RPBE run on chlorine substituting for cobalt at the Σ3 (112)[1-10] symmetric tilt grain boundary in fluorite CoSi2, solute concentration at the boundary of 1 atom/1.04 nm² (remark: not checked against measurements) finished: lowest segregation energy, referenced to a substitutional site in bulk CoSi2 (negative values favour segregation) = -0.41 eV
RPBE run on a Ge dangling bond (backed by three Ge) near the interface of GeO2 on Ge(001), 0.9 Å into the Ge from interface 1, total charge 0, reaction: Ge-H + HCl → Ge-Cl + H2 (remark: one path at one site in one model; not checked against measurements) finished: energy of the reaction's starting structure, taking the isolated uncharged passivated site plus HCl in vacuum as zero = 1.06 eV, saddle-point energy measured from the neutral passivated site and a gas-phase HCl molecule at infinite separation = 2.63 eV, relative energy of the final state (zero = neutral passivated site alone + HCl gas) = 1.63 eV, ΔE_rxn (separated reactants → separated products) = 0.57 eV
DD-PBE0 on HSE06 geometries run on 4H-SiC in P63mc, No. 186, N_C–Ti_Si pair, 4H polytype, charge 0, spin 1/2, on the hexagonal site of C and the quasi-cubic site of Si, about Cs symmetry, nucleus: Si with 4 C at 1.83 to 1.90 Å, 3.11 Å from the atom with the most spin, mean of 2 alike finished: site spin magnetisation (Voronoi-cell integration) = 0.009 electrons
r2SCAN meta-GGA run on zincblende BN, Co_B, total magnetic moment 2 μB for q = 0 and 3 μB for q = -1 (remark: such energies were too low in their lab check) finished: vertical optical emission energy, conduction band to defect, charge 0 before capture = 2.56 eV, optical ionization energy (vertical) for electron detrapping from charge -1 = 3.50 eV, Eem for hole capture at q = -1 (vertical, if radiative) = 1.49 eV, vertical optical ionization energy, hole to the valence band, initial charge state 0 = 2.44 eV
rev-vdW-DF2 run on hydroxylated α-cristobalite SiO2(101) (single silanols, 4.9 OH/nm²), band of the symmetric C-H stretch of CH3 bonded to Si (3 modes per cell) at the reacting site before the step O-SiMe3* + [AlMe2(OiPr)]2 → O-Al2Me3(OiPr)2* + SiMe4 (earlier: SiMe3(NMe2) binds at O-H and loses NMe2 as HNMe2), supercell cross-section 1.6 nm² finished: average bond length for the stretching mode = 1.103 Å
HSE06 on r2SCAN geometries run on indium gallium oxide (amorphous, 2 In per 1 Ga), Ga atom (bonded to 5 O at 1.84 to 2.11 Å), no defects, quench #5 (remark: such values missed their lab check; a learned potential made the glass) finished: C_Q(⁷¹Ga) = 18.6 MHz
ωB97M-V/C-PCM//B3LYP-D4 run on Sn–O bond cleavage in SnF3-OSn(OH)3 (a cluster model of SnO2) by HF together with H3O⁺ in aqueous solution, pathway with the new ligand coordinating to the metal first, 3 additional explicit waters, preformed etchant complex at 1 mol/L (remark: this method missed its lab check; a structure keeps a stray imaginary mode; includes the metal's uptake of water; the metal may hold too few waters; forms with a further bridge, which can be much lower, were left out) finished: free energy of the product complex with respect to the isolated reactants at 25 °C = -178.5 kJ mol⁻¹
DD-RSH-CAM run on ordered AlSb0.125As0.875 in F-43m, No. 216, Ar_i, atomically ordered alloy (remark: a lower state may be missing; this method missed its lab check) finished: only thermodynamically stable charge state = 0.00 e
HISS run on α-GaN, S_N–V_N pair, total magnetic moment 1 μB for q = +1 and 0 μB for q = 0 finished: ΔQ (+1/0) = 2.80 amu^½ Å, largest shift in atomic position between the relaxed +1 and 0 charge states = 0.19 Å
r2SCAN meta-GGA run on zincblende InP in F-43m, No. 216, N_P–P_In pair, charge 0, C3v symmetry, atom: the defect's P, with 3 P as neighbours (remark: further local modes may be missing) finished: highest single-atom vibrational wavenumber with all other atoms frozen = 286 cm^-1, Einstein-oscillator wavenumber ν̃_E for one atom vibrating along its second-stiffest axis in an otherwise rigid lattice = 286 cm^-1, lowest principal Einstein frequency of the atom with the rest of the lattice held fixed = 256 cm^-1
harmonic transition-state theory on optB88-vdW//rev-vdW-DF2 run on WOCl4* dissociation to WCl4* + O* on the (112) face of Si-terminated tetragonal WSi2 carrying 3.2 N(CH3)2 per nm², cell cross-section 1.24 nm^2 (remark: the same calculation in rev-vdW-DF2 missed its lab check on clean surfaces' barriers; the barrier may be far too high, as the path may not begin at the reactant's lowest pose; the surface itself rearranges; the path may rise further; any barrier to entering the layer is left out; only an estimate, as no saddle converged; may be too fast, as any rise to the separated fragments isn't counted) finished: log₁₀ of the reaction probability per gas-surface collision at 300 °C, without blocking by the layer = 0.0
r2SCAN meta-GGA run on single added Mg atom in borophosphosilicate glass of composition B:P:Si = 3:2:14, averaged over cells with only the lowest-energy site of each counted (remark: not checked against measurements; the glass is a bond-switching model) finished: (2+/0) CTL above the VBM = 2.69 eV
rev-vdW-DF2 run on bilayer of α-In2Se3-type In2Te3 (fourfold side up) on α-In2Se3-type In2Te3 (fourfold side down) in AbBcA CaBbC stacking, atomic planes listed from the bottom, A/B/C for anions and a/b/c for cations (remark: not checked against measurements; a layer's own planes slip at some shifts, so it may keep its form only by symmetry) finished: interlayer shear mode frequency in the rigid-layer approximation = 10.1 cm^-1, rigid-layer breathing mode frequency = 19.3 cm^-1
r2SCAN+rVV10 run on single Ar atom on free-standing graphene, divacancy with 4 rim C → O substitutions, TS geometry for crossing the membrane finished: pore widening as mean in-plane displacement of the nearest O atoms away from the guest = 0.24 Å
HSE06 hybrid DFT run on interstitial O near SiO2 on Si-strained Si0.75Ge0.25(110), depth of 3.3 Å in amorphous SiO2 from interface 1, 2 Si neighbor(s) in charge state 0, 2 Si neighbor(s) in charge state -2 (remark: one site in one model) finished: integrated spin density in charge state 0 = 0.00 μB, O–Si bond length, the shortest bond of the O atom, in charge state 0 = 1.562 Å, IAO charge on the oxygen atom (q = 0) = -0.89 e
rev-vdW-DF2 run on Ir(111) with fcc-site O at one-quarter-monolayer coverage in a (2×2) arrangement, band of the C-H stretch of CH bonded to two C, Ir and Pt (mixed with the symmetric C-H stretch of CH3 bonded to Pt; one mode per cell) at the reacting site after the step Pt(MeCp)Me3 → C9H15Pt* + H* (Pt(MeCp)Me3 dissociates at a C-H bond of the ring's methyl), supercell cross-section 1.0 nm² (remark: the product may have lower forms) finished: average bond length for the stretching mode = 1.107 Å
ωB97M-V/SMD//B3LYP-D4 run on Si–N bond cleavage in the silicon nitride cluster model Si(NH2)2(OH)-N(SiH3)2 by two HF molecules in aqueous solution, 3 additional explicit water molecules, 1 M preassociated etchant, associative pathway (remark: this method missed its lab check) finished: electronic complexation energy (reactant complex minus separated reactants) = -72.2 kJ mol⁻¹, electronic energy of the first transition structure (Si–F formation accompanied by H transfer) measured from the reactants at infinite separation = -61.2 kJ mol⁻¹, electronic energy ΔE of the first intermediate (an adduct) with the separated reactants as zero = -112.2 kJ mol⁻¹, electronic energy of the second saddle point (2 H transferred) relative to the separated-reactant asymptote = -98.9 kJ mol⁻¹, electronic energy change on forming the second intermediate (an adduct) from the isolated reactants = -148.9 kJ mol⁻¹, third-transition-state electronic energy ΔE measured from the isolated reactants (Si–F bond making) = -135.7 kJ mol⁻¹
DD-PBE0 on HSE06 geometries run on periclase (MgO), B_Mg–Ti_Mg pair, charge 0, spin 3/2, about C1 symmetry, nucleus: Mg with 6 O at 2.02 to 2.12 Å and 1 B at 2.53 Å, 4.26 Å from the atom with the most spin (remark: a state with opposed spins is lower; the ground state is unsure; the isotropic part lacks core polarization) finished: ²⁵Mg isotropic hyperfine coupling constant = -1.14 MHz, ²⁵Mg axial hyperfine parameter b (A∥ = a + 2b) = -0.07 MHz
r2SCAN+rVV10//rev-vdW-DF2 run on cyclo[CCHCHCHCHCH]_ad → CHCHCHCHCCH_ad on the (111) surface of Cu (remark: the same calculation in rev-vdW-DF2 missed its lab check) finished: forward activation barrier from the adsorbed reactant = 2.32 eV
HISS run on Si vacancy with added 3 H near the interface of SiO2 on the polar faces of 4H-SiC, at a depth of 0.7 Å in 4H-SiC, measured from interface 1 between its Si face (0001) and SiO2 (remark: one site in one model; the defect moves or rebonds away from this site; includes a wider rearrangement of the stack; the passivant doesn't stay bonded at the defect; its rebonding leaves an atom further out short of a bond; its depth differs with its charge; not checked against measurements) finished: energy change on passivation with the atomic chemical potential set by H2 molecules and the Fermi level at the center of the 4H-SiC bandgap (negative if energy is released) = -4.36 eV
ωB97M-V//ωB97X-D3(BJ) run on gas-phase oxygen transfer Rh(EtCp) + N2O → RhO(EtCp) + N2 (remark: this method missed its lab check on activation energies; spin-contaminated; part of the path wasn't followed, so the barrier may be higher; a far lower saddle may exist) finished: H(TS) − ΣH(isolated reactants) at 298 K for the singlet path = 20.8 kJ mol⁻¹
r2SCAN molecular dynamics run on Mo(110) covered by a half-monolayer O adlayer in threefold hollows, (2×1) periodicity, one impact of a neutral 25 eV Kr atom, incident along the normal, on a line that passes 0.97 Å from Mo 0.1 Å below the top and 1.70 Å from Mo at the top, slab at 0 K (remark: not checked against measurements; one trajectory, not a mean) finished: E_kin(reflected Kr) = 2.67 eV, energy ratio E1/E0 of the scattered Kr projectile = 10.7 %, angle between the outgoing direction of the reflected Kr and the surface normal = 16 deg, scattering angle θ of reflected krypton (from the direction of incidence) = 164 deg
r2SCAN meta-GGA run on amorphous In-Ga-Zn oxide (In:Ga:Zn = 1:3:6), Zn atom (bonded to 3 O and 1 H; to 3 O without the defect; 1.70 Å from the defect) at interstitial H (charge -1; as H on metal; nearest metals Zn at 1.6 Å, Zn at 1.7 Å, Zn at 2.9 Å, Zn at 3.1 Å and Zn at 3.2 Å) (remark: such values missed their lab check; a learned potential made the glass; usually not the lowest form at this charge; includes a lasting rearrangement of the glass) finished: ⁶⁷Zn quadrupole coupling C_Q (eQV_zz/h) = -19.7 MHz, ηQ = 0.23
rev-vdW-DF2 run on decomposition of adsorbed Mo(NH2)(HI)I3 to adsorbed Mo(NH2)I3 and HI over the Mo/N-terminated (001) surface of β-Mo2N (remark: this method puts whole depositions too far uphill; the program warned about an electronic state; close to its periodic image, so may depend on the cell's size) finished: ΔE of reaction with adsorbates at infinite separation = -0.52 eV